DFT results

Q: What does DFT (PBEsol) give for NpSi2 (C2/c) (+2% biaxial strain in the (010) plane)?
A: The distance from Np to its farthest first-shell neighbor is 3.103 Å and the out-of-plane strain normal to (010) is -0.684 %.